1. bare TiN(100), (1,3-cyclohexadiene)(p-cymene)ruthenium adsorbed on a full inhibitor layer of butanethiol (bound by BuSH → C4H9S* + ½ H2; 5.6 per nm²), less one molecule per cell,, 1.78 nm² cell: optB88-vdW//r²SCAN+rVV10 (remark: not checked against measurements; the reference layer relaxed to a lower form) adsorption energy of the intact molecule, negative when bound -0.94 eV
2. amorphous SiO2 surface with an OH density of 4.1 nm⁻², H2 adsorbed on a full inhibitor layer of octylphosphonic acid (bound by OctPO3H2 + OH* → PC8H18O3* + H2O; 4.1 per nm²), supercell area of 1.45 nm²: ωB97M-V//r²SCAN+rVV10 (remark: r2SCAN+rVV10 missed its lab check on layers' densities and losses; one patch of a glass that a learned potential made; the reference surface relaxed to a lower form; the slab has a lower form) adsorption energy of the intact molecule, negative when bound -0.08 eV
3. bare Ru(0001) surface, tricarbonyl(trimethylenemethane)ruthenium adsorbed on a full inhibitor layer of (dimethylamino)dimethyl(3,3,3-trifluoropropyl)silane (bound by SiMe2(C2H4CF3)(NMe2) → SiC7H15NF3* + ½ H2; 1.9 per nm²), less one molecule per cell,, supercell area of 1.57 nm²: transition-state theory on optB88-vdW//r²SCAN+rVV10 (remark: not checked against measurements; with estimated vibrations) Arrhenius E_des for intact molecular desorption at 250 °C 1.12 eV, log10(k_des/s⁻¹) for molecular desorption at 150 °C 4.8, log10(k_des/s⁻¹) for molecular desorption at 250 °C 7.4, log10(k_des/s⁻¹) for molecular desorption at 350 °C 9.1
4. amorphous WO3 with 4.1 OH per nm² (a model of tungsten's native oxide), carrying the product of O-H* + Mo(NMe2)4 → O-Mo(NMe2)3* + HNMe2, H2 adsorbed, supercell area of 1.46 nm²: r²SCAN+rVV10 (remark: one patch of a glass that a learned potential made; the precursor's own reaction is doubtful) shortest H–W distance between the molecule and the surface (H in the molecule, W in the surface) 3.48 Å, total Bader charge of the adsorbed molecule 0.00 e
5. amorphous Si3N4 with surface densities of 4.3 NH2 and 4.3 NH per nm², reaction [C2H4S2]H* + Ru(EtCp)2 → [C2H4S2]Ru(EtCp)* + EtCpH (Ru(EtCp)2 = bis(ethylcyclopentadienyl)ruthenium) at a full inhibitor layer of 1,2-ethanedithiol (bound by ethanedithiol + NH2* → C2H5S2* + NH3; 3.4 per nm²), less one molecule per cell,, 1.16 nm² surface unit cell, gas-phase pressure of 10 Pa: transition-state theory on r²SCAN+rVV10 (remark: not checked against measurements; its edge-sharing tetrahedra may be unusually reactive; one patch of a glass that a learned potential made; the reference layer relaxed to a lower form; the slab has a lower form; with estimated vibrations) Arrhenius activation energy for desorption of the gaseous product at 250 °C 1.98 eV, log10 of the pre-exponential factor for product desorption in s⁻¹ at 250 °C 18.4, log10 of the first-order rate constant for desorption of the gaseous product in s⁻¹ at 250 °C -0.6
6. amorphous HfO2 with 6.7 OH per nm², H2O adsorbed on a full inhibitor layer of 2,2,6,6-tetramethyl-3,5-heptanedione (enol) (bound by Hthd + OH* → C11H19O2* + H2O; 1.7 per nm²), 1.19 nm² cell, gas at 10 Pa: transition-state theory on ωB97M-V//r²SCAN+rVV10 (remark: r2SCAN+rVV10 missed its lab check on layers' densities and losses; one patch of a glass that a learned potential made) log10 θ_mol,eq (fractional, non-reactive) at 250 °C -1.9
7. W(110) with a (2×1) overlayer of 0.5 ML O in threefold hollow sites, reaction MoO2Cl2 → MoO2Cl* + Cl*, supercell area of 1.13 nm²: RPBE//r²SCAN+rVV10 (remark: r2SCAN+rVV10 missed its lab check on barriers; a bond of the adsorbed molecule is much longer than in the gas; a lower path may exist; a structure isn't fully relaxed; other bonds change too) activation barrier from the adsorbed state -0.01 eV
8. Si0.5Ge0.5(100) with OH on the Si end and H on the Ge end of each dimer, placed on alternate sides of the row, reaction Ge-H* + Hf(NMe2)4 → Ge-Hf(NMe2)3* + HNMe2 (Hf(NMe2)4 = tetrakis(dimethylamido)hafnium), 1.22 nm² surface unit cell, gas-phase pressure of 10 Pa: transition-state theory on rev-vdW-DF2//r²SCAN+rVV10 (remark: this method missed its lab check on sticking probabilities; one random arrangement of the alloy; with estimated vibrations) lg(r_net / s⁻¹) per site, competing pathways excluded, T = 150 °C -2.5, lg(r_net / s⁻¹) per site, competing pathways excluded, T = 250 °C -3.3, lg(r_net / s⁻¹) per site, competing pathways excluded, T = 350 °C -3.8, lg(r_net / s⁻¹) per site, competing pathways excluded, T = 450 °C -4.1
9. bare Cu(111) surface, (1-ethyl-1,4-cyclohexadiene)(ethylbenzene)ruthenium adsorbed on a full inhibitor layer of acetylacetone (enol) (bound by Hacac → C5H7O2* + ½ H2; 2.7 per nm²), less one molecule per cell,, supercell area of 1.48 nm²: optB88-vdW//r²SCAN+rVV10 (remark: not checked against measurements; the inhibitors move aside, over an unknown barrier) adsorption energy of the intact molecule, negative when bound -1.38 eV
10. amorphous Al2O3 with 7.2 OH nm⁻² after the reaction O-H* + MoO2Br2 → O-MoO2Br* + HBr, reaction MoO2Br* + H2 → MoHOBr(OH)*, 1.11 nm² surface unit cell, gas-phase pressure of 10 Pa: transition-state theory on rev-vdW-DF2//r²SCAN+rVV10 (remark: not checked against measurements; one patch of a glass that a learned potential made; the slab has a lower form; with estimated vibrations) decadic logarithm of the rate coefficient in s⁻¹ for reaction out of the adsorbed state at 250 °C -5.4
11. native oxide of Co metal (wurtzite CoO(0001) model, 5.7 bridging OH groups per nm²), reaction MoO2Cl2 → MoO2Cl2* (between the inhibitors) at a full inhibitor layer of 3-hexyne (bound by hexyne + H* → C6H11*; 2.8 per nm²), less one molecule per cell,, supercell area of 1.40 nm²: rev-vdW-DF2//r²SCAN+rVV10 (remark: not checked against measurements; a lower path may exist; a surface atom is drawn up, over an unknown barrier; the reference layer relaxed to a lower form; the top may be a constrained point on the way into the layer; this method nearly closes the oxide's gap) E_TS relative to the separated reactants -0.14 eV, activation barrier from the adsorbed state 1.83 eV
12. bare Mo(110) surface, MoCl5 adsorbed on a full inhibitor layer of benzoic acid (bound by PhCOOH → C7H5O2* + ½ H2; 2.0 per nm²), less one molecule per cell,, supercell area of 1.54 nm²: r²SCAN+rVV10 (remark: the adsorbed precursor has a lower state, perhaps behind a barrier) minimum distance between molybdenum atoms of the molecule and surface molybdenum atoms 2.51 Å, Δz of the precursor's Mo from the undisturbed layer's top heavy atom, positive above it -0.3 Å, total Bader charge of the adsorbed molecule -2.12 e
13. wurtzite ZnO(0001) surface hydroxylated with 5.6 OH/nm² at bridging sites, MoO2Cl2 adsorbed on a full inhibitor layer of (dimethylamino)trimethylsilane (bound by SiMe3(NMe2) + H* → SiC3H9* + C2H7N; 2.8 per nm²), less one molecule per cell,, supercell area of 1.44 nm²: r²SCAN+rVV10 (remark: the polar slab has an unscreened field) shortest O–Zn distance between the molecule and the surface (O in the molecule, Zn in the surface) 2.00 Å, shortest Mo–O distance between the molecule and the surface (Mo in the molecule, O in the surface) 2.07 Å, Δz of the precursor's Mo from the undisturbed layer's top heavy atom, positive above it -0.9 Å, total Bader charge of the adsorbed molecule -0.28 e
14. bare Rh(111) surface, reaction [C4H9S]* + Hf(NMe2)4 → NMe2* + [C4H9S]Hf(NMe2)3 (Hf(NMe2)4 = tetrakis(dimethylamido)hafnium) at a full inhibitor layer of butanethiol (bound by BuSH → C4H9S* + ½ H2; 7.0 per nm²), supercell area of 0.99 nm²: optB88-vdW//r²SCAN+rVV10 (remark: not checked against measurements; a surface atom is drawn up, over an unknown barrier; an inhibitor lifts off the surface, over an unknown barrier; from a constrained structure, not a true saddle; its electronic state is in doubt; r2SCAN+rVV10's magnetism here may be an artefact) E_TS relative to the separated reactants 2.71 eV, activation barrier from the adsorbed state 3.45 eV
15. clean CoSi2(111) terminated by a Si-Co-Si trilayer, reaction [C4H9S]* + MoCl5 → Cl* + [C4H9S]MoCl4 at a full inhibitor layer of butanethiol (bound by BuSH → C4H9S* + H*; 3.6 per nm²), supercell area of 1.10 nm²: rev-vdW-DF2//r²SCAN+rVV10 (remark: not checked against measurements; other bonds change too) adsorbed-product state energy with respect to the isolated reactants -0.72 eV, reaction energy including product desorption, relative to the separated reactants 0.21 eV
16. bare TaN(100) (cubic, distorted), tetrakis(ethylmethylamido)hafnium adsorbed, supercell area of 1.54 nm²: transition-state theory on rev-vdW-DF2//r²SCAN+rVV10 (remark: not checked against measurements; a structure isn't fully relaxed; its electronic state is in doubt; the ideal slab's distortion is peculiar to this cell) Arrhenius E_des for intact molecular desorption at 250 °C 2.98 eV, log10(k_des/s⁻¹) for molecular desorption at 150 °C -11.4, log10(k_des/s⁻¹) for molecular desorption at 250 °C -4.6, log10(k_des/s⁻¹) for molecular desorption at 350 °C 0.0, log10(k_des/s⁻¹) for molecular desorption at 450 °C 3.3